First-principles data

With WC, we obtain for SrO [No. 136] a lowest zone-centre optic mode frequency (negative when imaginary) of 51.43 cm-1.